Relaxed structures from a DFT study of Mn substituting for Co at the coincidence interface of Si-terminated CoSi2(111) with Ru(0001)

They can include metastable forms and reference structures, such as a clean host or a free molecule. Learned potentials proposed many of the starting structures, and made any amorphous part.

A slab (Co34MnRu52Si70), relaxed in r2SCAN with the first 34 atoms held:
157
Lattice="9.3964 3.255 0 -7.5171 6.51 0 0 0 34.78" pbc="T T F"
Ru 3.912 2.855 12.574
Ru 2.38 4.944 12.574
Ru 4.955 5.226 12.574
Ru -1.651 2.217 12.725
Ru 1.214 2.445 12.683
Ru 6.659 3.095 12.683
Ru -4.788 6.826 12.725
Ru 0.772 7.237 12.725
Ru 3.374 7.486 12.683
Ru -3.25 4.467 12.837
Ru -0.377 4.727 12.837
Ru -2.039 7.086 12.837
Ru 9.387 3.257 13.3
Si -0.111 2.362 14.631
Si -5.432 5.419 14.631
Si -1.889 5.427 14.641
Si -0.124 8.499 14.631
Si 3.792 1.951 14.658
Si 1.656 5.5 14.658
Si 5.798 5.575 14.658
Co 3.749 4.342 14.96
Co 1.771 1.116 15.12
Co 7.531 4.242 15.12
Co 1.944 7.668 15.12
Co -3.706 4.341 15.526
Co -0.04 4.396 15.526
Co -1.921 7.544 15.526
Si 1.897 3.27 16.08
Si 5.603 3.274 16.08
Si 9.387 3.257 16.092
Si 3.747 6.482 16.08
Si -1.857 3.215 16.226
Si -3.821 6.505 16.226
Si 0.011 6.56 16.226
Ru 1.298 0.908 6.505
Ru -3.039 2.942 6.517
Ru -0.306 3.17 6.52
Ru 2.449 3.412 6.504
Ru 5.206 3.676 6.503
Ru 7.95 3.931 6.504
Ru -4.63 5.182 6.52
Ru -1.886 5.425 6.523
Ru 0.841 5.67 6.517
Ru 3.6 5.932 6.504
Ru -3.462 7.665 6.517
Ru -0.722 7.922 6.518
Ru 2.006 8.181 6.504
Ru -1.592 2.255 8.539
Ru 1.123 2.482 8.517
Ru 3.912 2.736 8.513
Ru 6.674 2.993 8.517
Ru 9.387 3.256 8.533
Ru 2.28 5.003 8.514
Ru 5.059 5.282 8.514
Ru -4.779 6.754 8.539
Ru 0.709 7.266 8.539
Ru 3.455 7.546 8.518
Ru -3.184 4.533 8.562
Ru -0.466 4.749 8.562
Ru -2.012 6.995 8.561
Ru 2.43 3.393 10.542
Ru 5.231 3.674 10.542
Ru 3.588 5.96 10.542
Ru -3.04 2.961 10.634
Ru 0.824 5.664 10.634
Ru -3.448 7.659 10.634
Ru 1.266 0.893 10.66
Ru -0.296 3.168 10.681
Ru 7.978 3.916 10.661
Ru -4.642 5.178 10.681
Ru -1.888 5.428 10.723
Ru -0.728 7.937 10.682
Ru 2.003 8.217 10.66
Si 3.749 4.342 17.513
Si 1.85 1.097 17.562
Si 7.509 4.318 17.56
Si 1.889 7.61 17.563
Si -3.769 4.337 17.754
Si -0.007 4.346 17.753
Si -1.893 7.597 17.754
Co 1.917 3.245 18.366
Co 5.617 3.304 18.365
Co 9.386 3.256 18.356
Co 3.712 6.476 18.368
Co -1.886 3.21 18.471
Co -3.813 6.53 18.473
Co 0.028 6.537 18.474
Si 0.027 2.156 19.164
Si 3.768 2.193 19.201
Si -5.681 5.399 19.18
Si -1.891 5.425 19.214
Si 1.878 5.399 19.211
Si 5.598 5.43 19.202
Si -0.017 8.719 19.18
Si 1.879 3.257 20.701
Si 5.627 3.259 20.701
Si 3.739 6.504 20.705
Si 1.871 9.759 20.684
Si -1.893 3.256 20.754
Si -3.764 6.504 20.759
Si -0.009 6.515 20.76
Co -0.001 2.163 21.451
Co 3.755 2.172 21.497
Co -5.66 5.417 21.477
Co -1.882 5.423 21.508
Co 1.865 5.422 21.514
Co 5.617 5.422 21.496
Co -0.007 8.69 21.479
Si 1.88 1.078 22.243
Si -3.774 4.34 22.249
Si 7.501 4.34 22.244
Si -0.007 4.336 22.268
Si 3.745 4.337 22.25
Si -1.884 7.599 22.255
Si 1.863 7.594 22.271
Si -0.001 2.159 23.701
Si 3.761 2.159 23.794
Si -5.65 5.432 23.769
Si -1.876 5.425 23.8
Si 1.86 5.436 23.814
Si 5.632 5.429 23.79
Si -0.029 8.695 23.774
Co 3.764 4.346 24.547
Co 1.86 1.089 24.557
Co -0.007 4.285 24.598
Co -3.787 4.356 24.551
Co 7.523 4.361 24.558
Co -1.877 7.589 24.563
Co 1.857 7.609 24.602
Si -1.966 3.288 25.329
Si 1.952 3.272 25.324
Si 5.638 3.258 25.326
Si -3.765 6.519 25.332
Si -0.015 6.487 25.346
Si 3.746 6.501 25.338
Si 1.869 9.722 25.256
Mn -0.008 2.104 26.12
Si 1.917 1.065 26.871
Si -3.772 4.348 26.862
Si 3.766 4.335 26.868
Si 7.467 4.341 26.879
Si -0.01 4.411 26.892
Si -1.902 7.585 26.863
Si 1.856 7.65 26.912
Co 1.88 3.219 27.618
Co -1.883 3.254 27.623
Co 5.689 3.28 27.644
Co 3.714 6.513 27.631
Co -3.818 6.529 27.656
Co -0.001 6.52 27.652
Si 3.814 2.219 28.283
Si -5.581 5.346 28.296
Si -1.915 5.446 28.289
Si 1.88 5.388 28.258
Si 5.586 5.477 28.267
Si -0.073 8.616 28.301
Si -0.007 2.474 28.535

A slab (Co34MnRu52Si70, net moment 3.5 μB), relaxed in r2SCAN with the first 34 atoms held:
157
Lattice="9.3964 3.255 0 -7.5171 6.51 0 0 0 34.78" pbc="T T F"
Ru 3.912 2.855 12.574
Ru 2.38 4.944 12.574
Ru 4.955 5.226 12.574
Ru -1.651 2.217 12.725
Ru 1.214 2.445 12.683
Ru 6.659 3.095 12.683
Ru -4.788 6.826 12.725
Ru 0.772 7.237 12.725
Ru 3.374 7.486 12.683
Ru -3.25 4.467 12.837
Ru -0.377 4.727 12.837
Ru -2.039 7.086 12.837
Ru 9.387 3.257 13.3
Si -0.111 2.362 14.631
Si -5.432 5.419 14.631
Si -1.889 5.427 14.641
Si -0.124 8.499 14.631
Si 3.792 1.951 14.658
Si 1.656 5.5 14.658
Si 5.798 5.575 14.658
Co 3.749 4.342 14.96
Co 1.771 1.116 15.12
Co 7.531 4.242 15.12
Co 1.944 7.668 15.12
Co -3.706 4.341 15.526
Co -0.04 4.396 15.526
Co -1.921 7.544 15.526
Si 1.897 3.27 16.08
Si 5.603 3.274 16.08
Si 9.387 3.257 16.092
Si 3.747 6.482 16.08
Si -1.857 3.215 16.226
Si -3.821 6.505 16.226
Si 0.011 6.56 16.226
Ru 1.298 0.908 6.505
Ru -3.039 2.942 6.517
Ru -0.306 3.17 6.52
Ru 2.449 3.412 6.503
Ru 5.206 3.676 6.503
Ru 7.95 3.931 6.504
Ru -4.631 5.183 6.52
Ru -1.886 5.424 6.523
Ru 0.841 5.671 6.517
Ru 3.6 5.933 6.503
Ru -3.463 7.665 6.517
Ru -0.722 7.922 6.518
Ru 2.006 8.181 6.504
Ru -1.592 2.255 8.539
Ru 1.123 2.482 8.517
Ru 3.912 2.736 8.513
Ru 6.674 2.993 8.517
Ru 9.387 3.256 8.533
Ru 2.28 5.003 8.514
Ru 5.059 5.282 8.514
Ru -4.779 6.754 8.539
Ru 0.709 7.266 8.539
Ru 3.455 7.546 8.518
Ru -3.184 4.534 8.562
Ru -0.466 4.75 8.562
Ru -2.012 6.995 8.561
Ru 2.43 3.394 10.542
Ru 5.231 3.674 10.542
Ru 3.588 5.96 10.542
Ru -3.04 2.961 10.634
Ru 0.824 5.664 10.634
Ru -3.448 7.659 10.634
Ru 1.266 0.893 10.66
Ru -0.296 3.168 10.681
Ru 7.978 3.916 10.661
Ru -4.642 5.178 10.681
Ru -1.888 5.428 10.723
Ru -0.728 7.937 10.682
Ru 2.003 8.217 10.66
Si 3.748 4.343 17.511
Si 1.849 1.098 17.563
Si 7.508 4.319 17.564
Si 1.889 7.61 17.563
Si -3.767 4.338 17.753
Si -0.008 4.346 17.753
Si -1.894 7.598 17.753
Co 1.917 3.244 18.366
Co 5.614 3.305 18.367
Co 9.386 3.256 18.356
Co 3.714 6.476 18.367
Co -1.884 3.21 18.473
Co -3.812 6.531 18.473
Co 0.028 6.54 18.473
Si 0.028 2.157 19.175
Si 3.765 2.192 19.204
Si -5.679 5.4 19.176
Si -1.89 5.427 19.211
Si 1.879 5.399 19.204
Si 5.601 5.431 19.205
Si -0.018 8.721 19.176
Si 1.877 3.255 20.705
Si 5.625 3.264 20.705
Si 9.386 3.256 20.691
Si 3.742 6.505 20.705
Si -1.89 3.254 20.761
Si -3.77 6.511 20.761
Si -0.009 6.512 20.761
Co 0 2.164 21.467
Co 3.751 2.176 21.498
Co -5.659 5.418 21.468
Co -1.89 5.425 21.498
Co 1.871 5.419 21.499
Co 5.62 5.425 21.499
Co -0.011 8.693 21.468
Si 1.87 1.078 22.249
Si -3.778 4.34 22.251
Si -0.009 4.331 22.251
Si 3.747 4.339 22.251
Si 7.51 4.343 22.25
Si -1.886 7.6 22.251
Si 1.862 7.595 22.252
Si -0.002 2.168 23.771
Si 3.741 2.163 23.801
Si -5.653 5.416 23.772
Si -1.89 5.423 23.796
Si 1.868 5.431 23.802
Si 5.634 5.418 23.802
Si -0.015 8.686 23.771
Co 3.748 4.336 24.55
Co 1.857 1.063 24.555
Co -3.776 4.337 24.552
Co -0.009 4.33 24.552
Co 7.529 4.336 24.555
Co -1.885 7.597 24.552
Co 1.858 7.613 24.558
Si 1.872 3.24 25.332
Si -1.89 3.253 25.334
Si 5.636 3.258 25.332
Si -3.766 6.504 25.333
Si -0.012 6.503 25.333
Si 3.737 6.507 25.332
Si 9.386 3.252 25.397
Si 1.871 1.063 26.839
Si -3.775 4.336 26.842
Si -0.008 4.329 26.84
Si 7.522 4.349 26.839
Si -1.887 7.596 26.841
Si 1.85 7.601 26.846
Si 3.749 4.334 26.852
Co 1.887 3.213 27.624
Co -1.907 3.251 27.629
Co 5.654 3.283 27.625
Co -3.761 6.519 27.627
Co -0.004 6.486 27.626
Co 3.708 6.506 27.623
Mn 9.385 3.258 28.054
Si 3.801 2.185 28.261
Si -1.891 5.42 28.27
Si 1.861 5.367 28.26
Si 5.585 5.453 28.262
Si -0.016 2.382 28.409
Si -5.467 5.318 28.399
Si -0.185 8.559 28.401

A slab (Co34MnRu52Si70, net moment 4.3 μB), relaxed in r2SCAN with the first 34 atoms held:
157
Lattice="9.3964 3.255 0 -7.5171 6.51 0 0 0 34.78" pbc="T T F"
Ru 3.912 2.855 12.574
Ru 2.38 4.944 12.574
Ru 4.955 5.226 12.574
Ru -1.651 2.217 12.725
Ru 1.214 2.445 12.683
Ru 6.659 3.095 12.683
Ru -4.788 6.826 12.725
Ru 0.772 7.237 12.725
Ru 3.374 7.486 12.683
Ru -3.25 4.467 12.837
Ru -0.377 4.727 12.837
Ru -2.039 7.086 12.837
Ru 9.387 3.257 13.3
Si -0.111 2.362 14.631
Si -5.432 5.419 14.631
Si -1.889 5.427 14.641
Si -0.124 8.499 14.631
Si 3.792 1.951 14.658
Si 1.656 5.5 14.658
Si 5.798 5.575 14.658
Co 3.749 4.342 14.96
Co 1.771 1.116 15.12
Co 7.531 4.242 15.12
Co 1.944 7.668 15.12
Co -3.706 4.341 15.526
Co -0.04 4.396 15.526
Co -1.921 7.544 15.526
Si 1.897 3.27 16.08
Si 5.603 3.274 16.08
Si 9.387 3.257 16.092
Si 3.747 6.482 16.08
Si -1.857 3.215 16.226
Si -3.821 6.505 16.226
Si 0.011 6.56 16.226
Mn 3.76 4.331 4.505
Ru 1.307 0.911 6.503
Ru -3.052 2.932 6.505
Ru -0.303 3.173 6.519
Ru 2.403 3.386 6.486
Ru 5.254 3.649 6.486
Ru 7.939 3.94 6.503
Ru -4.632 5.181 6.52
Ru -1.889 5.424 6.52
Ru 0.854 5.66 6.505
Ru 3.593 5.985 6.486
Ru -3.461 7.681 6.505
Ru -0.727 7.925 6.518
Ru 2.005 8.168 6.503
Ru -1.595 2.256 8.538
Ru 1.107 2.47 8.537
Ru 3.912 2.737 8.512
Ru 6.692 2.987 8.537
Ru 9.387 3.255 8.527
Ru 2.281 5.001 8.514
Ru 5.057 5.28 8.512
Ru -4.777 6.756 8.538
Ru 0.709 7.262 8.538
Ru 3.451 7.564 8.537
Ru -3.183 4.534 8.557
Ru -0.469 4.75 8.558
Ru -2.012 6.993 8.557
Ru 2.43 3.393 10.538
Ru 5.23 3.675 10.539
Ru 3.587 5.959 10.539
Ru -3.042 2.961 10.632
Ru 0.824 5.662 10.632
Ru -3.447 7.66 10.631
Ru 1.265 0.89 10.663
Ru -0.3 3.17 10.683
Ru 7.98 3.916 10.664
Ru -4.638 5.18 10.682
Ru -1.889 5.428 10.722
Ru -0.729 7.933 10.683
Ru 2.001 8.219 10.663
Si 3.748 4.343 17.514
Si 1.848 1.099 17.562
Si 7.508 4.319 17.563
Si 1.89 7.611 17.563
Si -3.767 4.339 17.753
Si -0.008 4.346 17.753
Si -1.893 7.599 17.753
Co 1.916 3.244 18.367
Co 5.614 3.305 18.368
Co 9.386 3.257 18.355
Co 3.714 6.478 18.368
Co -1.885 3.21 18.472
Co -3.813 6.533 18.472
Co 0.03 6.54 18.473
Si 0.027 2.157 19.178
Si 3.766 2.193 19.207
Si -5.679 5.402 19.178
Si -1.889 5.427 19.209
Si 1.88 5.399 19.206
Si 5.6 5.431 19.207
Si -0.017 8.721 19.179
Si 1.875 3.256 20.706
Si 5.627 3.264 20.706
Si 9.386 3.257 20.686
Si 3.745 6.508 20.706
Si -1.888 3.256 20.759
Si -3.77 6.513 20.759
Si -0.009 6.516 20.759
Co -0.001 2.163 21.472
Co 3.75 2.178 21.502
Co -5.66 5.423 21.472
Co -1.889 5.427 21.494
Co 1.873 5.423 21.502
Co 5.623 5.426 21.503
Co -0.009 8.695 21.472
Si -3.777 4.342 22.249
Si -0.007 4.334 22.249
Si 1.87 1.082 22.254
Si 3.748 4.342 22.251
Si 7.509 4.345 22.255
Si -1.887 7.602 22.25
Si 1.865 7.596 22.255
Si 0.002 2.175 23.767
Si 3.738 2.163 23.804
Si -5.65 5.415 23.767
Si -1.889 5.427 23.791
Si 1.867 5.439 23.804
Si 5.641 5.42 23.806
Si -0.019 8.689 23.767
Co 3.749 4.34 24.547
Co 1.855 1.062 24.568
Co -3.774 4.344 24.551
Co -0.01 4.334 24.55
Co 7.536 4.339 24.571
Co -1.883 7.599 24.552
Co 1.857 7.619 24.569
Si 1.879 3.25 25.32
Si -1.897 3.265 25.327
Si 5.628 3.265 25.321
Si 9.388 3.253 25.336
Si -3.755 6.511 25.326
Si -0.014 6.497 25.328
Si 3.741 6.503 25.321
Si -3.758 4.333 26.843
Si -0.009 4.352 26.842
Si -1.901 7.59 26.843
Si 1.839 1.049 26.851
Si 3.749 4.338 26.851
Si 7.553 4.334 26.854
Si 1.853 7.642 26.855
Co -1.891 3.226 27.623
Co 1.886 3.187 27.613
Co 5.68 3.302 27.615
Co -3.794 6.526 27.622
Co 0.017 6.521 27.622
Co 3.683 6.527 27.613
Si 3.82 2.2 28.252
Si -0.007 2.295 28.274
Si 1.86 5.348 28.25
Si -5.542 5.358 28.271
Si -1.89 5.425 28.263
Si 5.567 5.472 28.253
Si -0.12 8.617 28.276

A slab (Co34MnRu52Si70, net moment 3.8 μB), relaxed in r2SCAN with the first 34 atoms held:
157
Lattice="9.3964 3.255 0 -7.5171 6.51 0 0 0 34.78" pbc="T T F"
Ru 3.912 2.855 12.574
Ru 2.38 4.944 12.574
Ru 4.955 5.226 12.574
Ru -1.651 2.217 12.725
Ru 1.214 2.445 12.683
Ru 6.659 3.095 12.683
Ru -4.788 6.826 12.725
Ru 0.772 7.237 12.725
Ru 3.374 7.486 12.683
Ru -3.25 4.467 12.837
Ru -0.377 4.727 12.837
Ru -2.039 7.086 12.837
Ru 9.387 3.257 13.3
Si -0.111 2.362 14.631
Si -5.432 5.419 14.631
Si -1.889 5.427 14.641
Si -0.124 8.499 14.631
Si 3.792 1.951 14.658
Si 1.656 5.5 14.658
Si 5.798 5.575 14.658
Co 3.749 4.342 14.96
Co 1.771 1.116 15.12
Co 7.531 4.242 15.12
Co 1.944 7.668 15.12
Co -3.706 4.341 15.526
Co -0.04 4.396 15.526
Co -1.921 7.544 15.526
Si 1.897 3.27 16.08
Si 5.603 3.274 16.08
Si 9.387 3.257 16.092
Si 3.747 6.482 16.08
Si -1.857 3.215 16.226
Si -3.821 6.505 16.226
Si 0.011 6.56 16.226
Mn 9.385 3.254 4.584
Ru 1.372 0.956 6.485
Ru -3.035 2.926 6.514
Ru -0.308 3.17 6.509
Ru 2.429 3.396 6.501
Ru 5.23 3.665 6.5
Ru 7.865 3.974 6.484
Ru -4.633 5.186 6.508
Ru -1.887 5.423 6.519
Ru 0.85 5.679 6.515
Ru 3.591 5.957 6.501
Ru -3.478 7.668 6.514
Ru -0.723 7.925 6.508
Ru 2.013 8.087 6.484
Ru 1.112 2.494 8.524
Ru 3.909 2.737 8.51
Ru 6.668 2.978 8.524
Ru 9.387 3.254 8.519
Ru 2.282 5.002 8.512
Ru 5.058 5.278 8.511
Ru 0.694 7.259 8.55
Ru 3.471 7.549 8.525
Ru -1.591 2.271 8.55
Ru -3.182 4.535 8.559
Ru -0.47 4.75 8.56
Ru -4.766 6.745 8.55
Ru -2.012 6.991 8.558
Ru 2.432 3.395 10.539
Ru 5.227 3.674 10.54
Ru 3.588 5.957 10.54
Ru 1.268 0.896 10.65
Ru -3.044 2.963 10.633
Ru 0.824 5.659 10.633
Ru -3.444 7.662 10.634
Ru 2.005 8.213 10.649
Ru -0.296 3.168 10.687
Ru 7.973 3.916 10.65
Ru -4.642 5.178 10.687
Ru -1.889 5.428 10.726
Ru -0.729 7.936 10.688
Si 3.748 4.343 17.514
Si 1.848 1.098 17.562
Si 7.508 4.319 17.563
Si 1.89 7.611 17.562
Si -3.767 4.339 17.753
Si -0.008 4.346 17.753
Si -1.893 7.598 17.753
Co 1.916 3.244 18.367
Co 5.614 3.305 18.368
Co 9.386 3.257 18.355
Co 3.714 6.477 18.368
Co -1.885 3.209 18.472
Co -3.813 6.532 18.472
Co 0.03 6.54 18.473
Si 0.027 2.156 19.178
Si 3.766 2.193 19.208
Si -5.679 5.401 19.179
Si -1.889 5.427 19.209
Si 1.88 5.399 19.206
Si 5.6 5.431 19.207
Si -0.017 8.721 19.179
Si 1.875 3.256 20.706
Si 5.627 3.263 20.707
Si 9.386 3.257 20.686
Si 3.745 6.508 20.706
Si -1.888 3.255 20.759
Si -3.77 6.512 20.759
Si -0.009 6.515 20.759
Co -0.001 2.163 21.472
Co 3.75 2.177 21.503
Co -5.66 5.422 21.472
Co -1.889 5.427 21.494
Co 1.873 5.422 21.502
Co 5.623 5.425 21.503
Co -0.009 8.694 21.473
Si -3.777 4.341 22.25
Si -0.007 4.333 22.249
Si 1.87 1.081 22.254
Si 3.748 4.341 22.252
Si 7.509 4.344 22.256
Si -1.887 7.601 22.25
Si 1.865 7.595 22.255
Si 0.002 2.174 23.768
Si 3.738 2.161 23.805
Si -5.65 5.414 23.768
Si -1.889 5.426 23.791
Si 1.867 5.438 23.805
Si 5.641 5.419 23.806
Si -0.019 8.688 23.767
Co 3.749 4.339 24.547
Co 1.855 1.061 24.569
Co -3.774 4.343 24.551
Co -0.01 4.333 24.551
Co 7.536 4.338 24.572
Co -1.883 7.598 24.552
Co 1.857 7.617 24.57
Si 1.879 3.249 25.32
Si -1.897 3.264 25.328
Si 5.628 3.263 25.322
Si 9.388 3.252 25.336
Si -3.755 6.51 25.327
Si -0.013 6.496 25.328
Si 3.742 6.501 25.321
Si -3.758 4.331 26.843
Si -0.009 4.35 26.843
Si -1.901 7.588 26.844
Si 1.839 1.048 26.852
Si 3.749 4.337 26.851
Si 7.553 4.333 26.854
Si 1.853 7.641 26.856
Co -1.891 3.224 27.624
Co 1.886 3.185 27.613
Co 5.68 3.3 27.615
Co -3.794 6.525 27.623
Co 0.017 6.52 27.623
Co 3.683 6.526 27.613
Si 3.821 2.198 28.252
Si -0.007 2.294 28.274
Si 1.86 5.347 28.251
Si -5.543 5.356 28.272
Si -1.89 5.424 28.264
Si 5.567 5.471 28.253
Si -0.12 8.616 28.277
